DFT results

Within r²SCAN with HSE06 band edges, V_O in scandium gallium oxide (Sc3GaO6) (R-3, rhombohedral) (Wyckoff site 18f, x = 0.03, y = 0.21, z = 0.4) (remark: further charges may be stable) is found to have a zero phonon line (hole capture at charge +1) of 3.39 eV, a relaxation energy (hole capture at charge +1) of 1.11 eV, a mean phonon energy (hole capture at charge +1) of 54 meV, a lower bound on the Huang Rhys factor (hole capture at charge +1) of 20.7, a classical barrier to nonradiative capture (hole capture at charge +1) of 1.17 eV and an emission peak if radiative (hole capture at charge +1) of 2.28 eV. Within r²SCAN+rVV10 with HSE06 band edges, F_Te in Cd3TeS2 (Fdd2, orthorhombic) (in the growth regime where the defect forms most readily) is found to have a formation energy with Fermi level at valence band top (charge +1) of -0.10 eV and a formation energy with Fermi level at valence band top (charge -1) of 2.92 eV. A dilute Se solute in Ru5Si3 (Pbam) was studied in r2SCAN meta-GGA (remark: it replaces Si), where its heat of solution at saturation equals 1.19 eV and its change of volume equals 4.0 Å³ per solute atom. A random substitutional alloy of ScxMo1−xN (x = 0.75) (Fm-3m, cubic) was studied in r2SCAN meta-GGA, where its mean sizes of spin moments in atomic spheres (Mo) equals 0.51 μB. a (101)-oriented B19 TiAu surface (a half layer of Au termination above Ti) was studied in r2SCAN meta-GGA, where its work function equals 4.14 eV. Within HSE06 hybrid DFT, the (010) surface plane of indium selenide (In2Se3) (Cc, monoclinic) (InSe2 termination above Se, from the bulk band edges) is found to have an ionization energy of 5.87 eV. Within r²SCAN with HSE06 band edges, C on N's site in Ba(N3)2 (P21/m) (site 2e at 0.35 0.25 0.89) is found to have an emission width at 300 K (electron capture at charge 0) of 0.56 eV. Within r²SCAN with HSE06 band edges, F_O in BaGeTeO6 (P312, trigonal) (remark: further charges may be stable) is found to have an emission width at 300 K (hole capture at charge -1) of 0.73 eV.